formula; symmetry; system; method; remark; result
beta-Ga2O3; C2/m, no. 12; Cr_{Ga}, Ga site, CN = 6 (O), d_avg = 2.00 Å, M = 2 μB (q = +1), 3 μB (q = 0); r2SCAN + one-dimensional multiphonon theory with HSE06 coupling; "the host also self-traps holes; from an extrapolated curve; such values missed their lab check badly, and real capture can be far faster"; direct multiphonon-emission cross section for valence-band hole capture at 300 K, q = 0 8.3e-16 cm²
diamond cubic Si; Fd-3m; interstitial Ir, net spin 1 μB at charge 0 and 0 μB at charge -1; DD-r2SCAN + one-dimensional multiphonon theory with HSE06 coupling; such values missed their lab check badly, and real capture can be far faster; direct multiphonon electron capture cross-section at 300 K, charge state 0 1.4e-19 cm²
alpha-GaN; -; Ga_{N}, spin magnetic moments of 2 and 3 μB in charge states +2 and +1, respectively; HISS + one-dimensional multiphonon theory with HSE06 coupling; "from an extrapolated curve; such values missed their lab check badly, and real capture can be far faster"; direct multiphonon-emission cross section for valence-band hole capture at 300 K, q = +1 8.7e-22 cm²
β-N4Si3; -; Rh_{Si}, N↑ − N↓ equivalent to 1 μB at q = -2 and 0 μB at q = -3, higher-lying local minimum at q = -2; DD-r2SCAN + one-dimensional multiphonon theory with HSE06 coupling; "one charge is never the lowest (negative U); the spin is unsure; a lower electronic state was found; the carrier changes its orbital on the way; one vibration describes it poorly; the repulsion is overstated; such values missed their lab check badly, and real capture can be far faster"; direct multiphonon electron capture cross-section at 300 K, charge state -2 1.1e-19 cm²